LC-ωPBE-D3(BJ)/SMD//B3LYP-D4 run on solution-phase oxidation by HO₂⁻ of the Ge–Si linkage in GeH₂(SiH₃)–SiH₃ (a cluster mimicking SiGe, with water as solvent), explicit solvation by 4 extra H2O, etchant conc. 1 M, nonconcerted oxidation, alternate mechanism to the lowest found (remark: this method missed its lab check; ωB97M-V's barriers for Ge and SiGe are far above those from measured etch rates) finished: activation free energy at 25 °C (largest rise from the reactants or any earlier minimum) = 78.4 kJ/mol
PBE0-D3(BJ)/SMD//B3LYP-D4 run on H₃PO₄-mediated Ge–O bond scission in the GeO₂ model cluster Ge(OH)₃-OGe(OH)₃ in water, 6 extra explicit H2O, [etchant] = 1 M, associative pathway (remark: this method missed its lab check; B3LYP-D4 and ωB97M-V disagree, so the saddle may be misplaced) finished: activation free energy at 25 °C (largest rise from the reactants or any earlier minimum) = 37.3 kJ/mol, log10(k_Eyring/s⁻¹) per bond at 25 °C with 1 mol/L etchant = 6.3
r²SCAN-D4/SMD//B3LYP-D4 run on aqueous Zr–N bond cleavage by H2O in Zr(OH)₃-NHZr(OH)₃ (oxidized Zr nitride surface cluster), hydrolysis pathway, in pure water, 3 extra water molecules treated explicitly (remark: this method missed its lab check; rough, as its top isn't a saddle; the metal has fewer neighbors than in many solids, so may react far more easily than its film; the metal may hold too few waters; ωB97M-V's barriers on metals are below measured ones; forms with a further bridge, which can be much lower, were left out) finished: activation free energy at 25 °C (largest rise from the reactants or any earlier minimum) = 46.2 kJ/mol, log10 of the per-bond transition state theory rate in s⁻¹ at 25 °C in pure H2O = 4.7
r²SCAN-D4/SMD//B3LYP-D4 run on the aqueous cleavage of the Si-C bond of Si(CH3)(OH)2-CH3 (a cluster model of a low-k organosilicate) by acid hydrolysis with H3O⁺, 3 further explicit waters, etchant at 1 mol/L, an alternative to the lowest path found, direct path with no adduct (remark: this method missed its lab check; probably too high, as the hydronium must stay beside the bond) finished: activation free energy at 25 °C (largest rise from the reactants or any earlier minimum) = 160.3 kJ/mol
ωB97M-V/C-PCM//B3LYP-D4 run on HCl-mediated Ti–O bond scission in the TiO₂ model cluster Ti(OH)₃-OTi(OH)₃ in water, microsolvated by 3 additional H2O, c(preassociated etchant) = 1 mol/L, entering ligand first adds to the metal center (remark: this method missed its lab check; the metal has fewer neighbors than in many solids, so may react far more easily than its film; the metal may hold too few waters; ωB97M-V's barriers on metals are below measured ones; forms with a further bridge, which can be much lower, were left out) finished: activation free energy at 25 °C (largest rise from the reactants or any earlier minimum) = 43.7 kJ/mol, log10 of the reaction rate per bond in 1/s from the Eyring equation at 25 °C with the preassociated etchant complex at 1 M = 5.1
ωB97M-V/C-PCM//B3LYP-D4 run on the aqueous cleavage of the Si-H bond of Si(OSiH3)(SiH3)2-H (a cluster model of silicon's native oxide) by HF2⁻ with NH4⁺, 3 further explicit waters, etchant at 1 mol/L, its parts already together, associative path (remark: this method missed its lab check) finished: activation free energy at 25 °C (largest rise from the reactants or any earlier minimum) = 71.2 kJ/mol, log10 of the reaction rate per bond in 1/s from the Eyring equation at 25 °C with the preassociated etchant complex at 1 M = 0.3
ωB97M-V/SMD//B3LYP-D4 run on the aqueous cleavage of the Zn-Se bond of Zn(OH)(H2O)2-SeH (a cluster model of ZnSe) by HF, 3 further explicit waters, etchant at 1 mol/L, a path on which the metal first binds the new group (remark: this method missed its lab check; the metal has fewer neighbors than in many solids, so may react far more easily than its film; the metal may hold too few waters; ωB97M-V's barriers on metals are below measured ones) finished: activation free energy at 25 °C (largest rise from the reactants or any earlier minimum) = 58.9 kJ/mol, log10(k_Eyring/s⁻¹) per bond at 25 °C with 1 mol/L etchant = 2.5
ωB97M-V/C-PCM//B3LYP-D4 run on the aqueous cleavage of the Ge-H bond of Ge(GeH3)(SiH3)2-H (a cluster model of SiGe) by HF, 3 further explicit waters, etchant at 1 mol/L, direct path with no adduct (remark: this method missed its lab check; ωB97M-V's barriers for Ge and SiGe are far above those from measured etch rates) finished: activation free energy at 25 °C (largest rise from the reactants or any earlier minimum) = 171.8 kJ/mol, log10(k_Eyring/s⁻¹) per bond at 25 °C with 1 mol/L etchant = -17.3
ωB97M-V/SMD//B3LYP-D4 run on the aqueous cleavage of the Si-O bond of Si(OSiH3)(OH)2-OSiH3 (a cluster model of SiO2) by F⁻, 2 further explicit waters, etchant at 1 mol/L, associative path (remark: this method missed its lab check) finished: activation free energy at 25 °C (largest rise from the reactants or any earlier minimum) = 50.7 kJ/mol, log10(k_Eyring/s⁻¹) per bond at 25 °C with 1 mol/L etchant = 3.9, log k2 (Eyring, per bond, k2 in M⁻¹ s⁻¹, 25 °C, infinite dilution) = 3.9
ωB97M-V/SMD//B3LYP-D4 run on aqueous-phase Ge–Si bond scission by HF + H₃O⁺ in the SiGe model cluster Ge(SiH₃)₃-SiH₃, direct mechanism with no adduct intermediate, 3 additional explicit waters, preformed etchant complex at 1 mol/L (remark: this method missed its lab check; a lower path may exist; ωB97M-V's barriers for Ge and SiGe are far above those from measured etch rates) finished: activation free energy at 25 °C (largest rise from the reactants or any earlier minimum) = 198.6 kJ/mol, log10 of the reaction rate per bond in 1/s from the Eyring equation at 25 °C with the preassociated etchant complex at 1 M = -22.0
PBE0-D3(BJ)/SMD//B3LYP-D4 run on the aqueous cleavage of the Si-H bond of Si(SiH3)3-H (a cluster model of silicon) by F⁻, no further explicit waters, etchant at 1 mol/L, associative path (remark: this method missed its lab check; rough, as its top isn't a saddle; with so few waters the barrier may be far off) finished: activation free energy at 25 °C (largest rise from the reactants or any earlier minimum) = 102.9 kJ/mol, log10(k_Eyring/s⁻¹) per bond at 25 °C with 1 mol/L etchant = -5.2
PBE0-D3(BJ)/SMD//B3LYP-D4 run on the aqueous cleavage of the Si-O bond of Si(CH3)(OH)2-OSiH3 (a cluster model of a low-k organosilicate) by F⁻, 1 further explicit water, etchant at 1 mol/L, associative path (remark: this method missed its lab check; with so few waters the barrier may be far off) finished: activation free energy at 25 °C (largest rise from the reactants or any earlier minimum) = 46.3 kJ/mol, log10(k_Eyring/s⁻¹) per bond at 25 °C with 1 mol/L etchant = 4.7
ωB97M-V/C-PCM//B3LYP-D4 run on hydrolytic cleavage of the silicon–germanium bond of the SiGe model compound Si(OH)₃-GeH₃ facilitated by aqueous H₃PO₄, 3 additional explicit H₂O, etchant at 1 mol L⁻¹, alternative pathway (associative) rather than the lowest found (remark: this method missed its lab check; ωB97M-V's barriers for Ge and SiGe are far above those from measured etch rates) finished: activation free energy at 25 °C (largest rise from the reactants or any earlier minimum) = 105.6 kJ/mol
PBE0-D3(BJ)/SMD//B3LYP-D4 run on aqueous-phase Si–Ge bond scission by HF + H₃O⁺ in the SiGe model cluster SiH(GeH₃)(OH)-GeH₃, associative mechanism, not the lowest pathway located, 3 additional explicit waters, preformed etchant complex at 1 mol/L (remark: this method missed its lab check; ωB97M-V's barriers for Ge and SiGe are far above those from measured etch rates) finished: activation free energy at 25 °C (largest rise from the reactants or any earlier minimum) = 98.1 kJ/mol
PBE0-D3(BJ)/SMD//B3LYP-D4 run on Ge-H bond breaking of Ge(GeH₃)₃-H, modeling germanium, by water with the help of NH₃ in aqueous medium, direct mechanism with no adduct intermediate, 3 additional explicit waters, etchant concentration 1 mol/L (remark: this method missed its lab check; ωB97M-V's barriers for Ge and SiGe are far above those from measured etch rates) finished: activation free energy at 25 °C (largest rise from the reactants or any earlier minimum) = 136.1 kJ/mol, log10(k_Eyring/s⁻¹) per bond at 25 °C with 1 mol/L etchant = -11.1
ωB97M-V/SMD//B3LYP-D4 run on Si–Si bond rupture in aqueous medium with HF as the etching species (silicon represented by the cluster Si(OH)₃–SiH₂F), 3 additional explicit H₂O, etchant at 1 mol L⁻¹, alternative pathway (associative) rather than the lowest found (remark: this method missed its lab check) finished: activation free energy at 25 °C (largest rise from the reactants or any earlier minimum) = 74.2 kJ/mol
LC-ωPBE-D3(BJ)/SMD//B3LYP-D4 run on solution-phase oxidation by HO₂⁻ of the Si–Ge linkage in Si(GeH₃)(OH)₂–GeH₃ (a cluster mimicking SiGe, with water as solvent), etchant conc. 1 M, multistep oxidation, 0 extra explicit H2O (remark: this method missed its lab check; with so few waters the barrier may be far off; ωB97M-V's barriers for Ge and SiGe are far above those from measured etch rates) finished: activation free energy at 25 °C (largest rise from the reactants or any earlier minimum) = 36.2 kJ/mol, log10(k_Eyring/s⁻¹) per bond at 25 °C with 1 mol/L etchant = 6.4
ωB97M-V/SMD//B3LYP-D4 run on Si–O bond cleavage in Si(OSiH₃)₃-OSiH₃ (a cluster model of SiO₂) by aqueous F⁻ in the presence of NH₄⁺, 3 extra explicit H2O, [preassociated etchant] = 1 M, associative mechanism (remark: this method missed its lab check) finished: activation free energy at 25 °C (largest rise from the reactants or any earlier minimum) = 78.2 kJ/mol, log10 of the reaction rate per bond in 1/s from the Eyring equation at 25 °C with the preassociated etchant complex at 1 M = -0.9
LC-ωPBE-D3(BJ)/SMD//B3LYP-D4 run on hydrolytic Ge–O bond scission of Ge(OH)₃-OH by H₃O⁺ in aqueous acid, 3 extra explicit H2O, [etchant] = 1 M, associative pathway (remark: this method missed its lab check; probably too high, as the hydronium must stay beside the bond) finished: activation free energy at 25 °C (largest rise from the reactants or any earlier minimum) = 50.9 kJ/mol, log10(k_Eyring/s⁻¹) per bond at 25 °C with 1 mol/L etchant = 3.9
ωB97M-V/SMD//B3LYP-D4 run on the aqueous cleavage of the Si-Si bond of SiH(OH)2-SiH3 (a cluster model of silicon) by water (helped by H3PO4), 3 further explicit waters, etchant at 1 mol/L, direct path with no adduct (remark: this method missed its lab check) finished: activation free energy at 25 °C (largest rise from the reactants or any earlier minimum) = 102.3 kJ/mol, log10(k_Eyring/s⁻¹) per bond at 25 °C with 1 mol/L etchant = -5.1, log k2 (Eyring, per bond, k2 in M⁻¹ s⁻¹, 25 °C, infinite dilution) = -5.1
r²SCAN-D4/SMD//B3LYP-D4 run on aqueous etch step in which water, assisted by H₃PO₄, cleaves the Si-Si bond of the Si cluster model SiF₃-SiH₃, 3 extra explicit H2O, [etchant] = 1 M, associative pathway (remark: this method missed its lab check) finished: activation free energy at 25 °C (largest rise from the reactants or any earlier minimum) = 105.2 kJ/mol, log10(k_Eyring/s⁻¹) per bond at 25 °C with 1 mol/L etchant = -5.6
ωB97M-V/C-PCM//B3LYP-D4 run on Si–H bond of SiH(GeH₃)₂–H, a SiGe cluster model, cleaved by HF₂⁻ with NH₄⁺ in water, 3 extra explicit H2O, [preassociated etchant] = 1 M, associative mechanism (remark: this method missed its lab check) finished: activation free energy at 25 °C (largest rise from the reactants or any earlier minimum) = 90.6 kJ/mol, log10 of the reaction rate per bond in 1/s from the Eyring equation at 25 °C with the preassociated etchant complex at 1 M = -3.1
ωB97M-V/C-PCM//B3LYP-D4 run on cleavage of the B–O bond in the borosilicate glass model cluster B(OH)₂-OSi(OH)₃ by aqueous H₃PO₄, 6 extra explicit H2O, [etchant] = 1 M, associative pathway (remark: this method missed its lab check) finished: activation free energy at 25 °C (largest rise from the reactants or any earlier minimum) = 56.7 kJ/mol, log10(k_Eyring/s⁻¹) per bond at 25 °C with 1 mol/L etchant = 2.9
ωB97M-V/SMD//B3LYP-D4 run on HF-mediated Si–O bond scission in the SiO₂ model cluster SiF₃-OSi(OH)₃ in water, 4 extra explicit H2O, [etchant] = 1 M, associative pathway (remark: this method missed its lab check) finished: activation free energy at 25 °C (largest rise from the reactants or any earlier minimum) = 25.5 kJ/mol, log10(k_Eyring/s⁻¹) per bond at 25 °C with 1 mol/L etchant = 8.3
ωB97M-V/C-PCM//B3LYP-D4 run on the aqueous cleavage of the Si-O bond of Si(CH2Cl)(CH3)2-OSiH3 (a cluster model of a silylated oxide or low-k film) by acid hydrolysis with H3O⁺, 3 further explicit waters, etchant at 1 mol/L, direct path with no adduct (remark: this method missed its lab check; probably too high, as the hydronium must stay beside the bond) finished: activation free energy at 25 °C (largest rise from the reactants or any earlier minimum) = 102.8 kJ/mol, log10(k_Eyring/s⁻¹) per bond at 25 °C with 1 mol/L etchant = -5.2
PBE0-D3(BJ)/SMD//B3LYP-D4 run on aqueous cleavage of the Hf-O bond of Hf(OH)₃-OZr(OH)₃ (a cluster model of doped or mixed HfO₂) by H₃PO₄, extra explicit waters: 3, etchant: 1 M, path: new group binds to the metal first (remark: this method missed its lab check; the metal has fewer neighbors than in many solids, so may react far more easily than its film; the metal may hold too few waters; ωB97M-V's barriers on metals are below measured ones; forms with a further bridge, which can be much lower, were left out) finished: effective activation Gibbs energy at 25 °C (maximum rise above the lowest preceding minimum, reactants and off-path minima included) = 57.3 kJ/mol, log10(k_Eyring/s⁻¹) per bond at 25 °C with 1 mol/L etchant = 2.7
LC-ωPBE-D3(BJ)/SMD//B3LYP-D4 run on reaction SiH(OH)(SiH₂)₅ + HF₂⁻ in water that cleaves the ring Si-Si bond SiH(OH)-SiH₂ (cluster model of amorphous silicon), 3 extra explicit H2O, [etchant] = 1 M, associative pathway (remark: this method missed its lab check) finished: activation free energy at 25 °C (largest rise from the reactants or any earlier minimum) = 77.1 kJ/mol, log10(k_Eyring/s⁻¹) per bond at 25 °C with 1 mol/L etchant = -0.7
ωB97M-V/SMD//B3LYP-D4 run on Si-O bond breaking in silicon oxynitride (modeled by the cluster Si(NH₂)₃-OSiH₃) by H2O with assistance from NH₃ in aqueous solution, 3 extra explicit H2O, [etchant] = 1 M, associative pathway (remark: this method missed its lab check; probably overstates the barrier, as another protonated group would leave first) finished: effective activation Gibbs energy at 25 °C (maximum rise above the lowest preceding minimum, reactants and off-path minima included) = 73.6 kJ/mol, log10(k_Eyring/s⁻¹) per bond at 25 °C with 1 mol/L etchant = -0.1, log k2 (Eyring, per bond, k2 in M⁻¹ s⁻¹, 25 °C, infinite dilution) = 1.9
r²SCAN-D4/SMD//B3LYP-D4 run on Ti(OH)₃-NH₂ + H₃PO₄ reaction in water (Ti–N cleavage, cluster model of an oxidized Ti nitride surface), extra explicit waters: 3, etchant: 1 M, path: new group binds to the metal first (remark: this method missed its lab check; the metal has fewer neighbors than in many solids, so may react far more easily than its film; the metal may hold too few waters; ωB97M-V's barriers on metals are below measured ones) finished: activation free energy at 25 °C (largest rise from the reactants or any earlier minimum) = 45.8 kJ/mol, log10(k_Eyring/s⁻¹) per bond at 25 °C with 1 mol/L etchant = 4.8
LC-ωPBE-D3(BJ)/SMD//B3LYP-D4 run on splitting of Si(CH₃)₂(OH)–OSi(OH)₃ (a cluster mimicking low-k organosilica) at the Si–O bond by F⁻ in water, 3 extra explicit H2O, [etchant] = 1 M, associative pathway (remark: this method missed its lab check) finished: activation free energy at 25 °C (largest rise from the reactants or any earlier minimum) = 83.4 kJ/mol, log10(k_Eyring/s⁻¹) per bond at 25 °C with 1 mol/L etchant = -1.8
r²SCAN-D4/SMD//B3LYP-D4 run on hydrolytic cleavage of the silicon–germanium bond of the SiGe model compound SiH(GeH₃)(OH)-GeH₃ facilitated by aqueous H₃PO₄, direct mechanism with no adduct intermediate, 3 additional explicit waters, etchant concentration 1 mol/L (remark: this method missed its lab check; ωB97M-V's barriers for Ge and SiGe are far above those from measured etch rates) finished: activation free energy at 25 °C (largest rise from the reactants or any earlier minimum) = 90.7 kJ/mol, log10(k_Eyring/s⁻¹) per bond at 25 °C with 1 mol/L etchant = -3.1
r²SCAN-D4/SMD//B3LYP-D4 run on Sn–O bond cleavage in the Sn(OH)₃–OGa(OH)₂(H₂O) cluster (model of oxides of In, Ga, Zn or Sn such as IGZO or ITO) by aqueous HF₂⁻, extra explicit waters: 3, etchant: 1 M, path: new group binds to the metal first (remark: this method missed its lab check; the metal has fewer neighbors than in many solids, so may react far more easily than its film; the metal may hold too few waters; ωB97M-V's barriers on metals are below measured ones; forms with a further bridge, which can be much lower, were left out) finished: activation free energy at 25 °C (largest rise from the reactants or any earlier minimum) = 38.7 kJ/mol, log10(k_Eyring/s⁻¹) per bond at 25 °C with 1 mol/L etchant = 6.0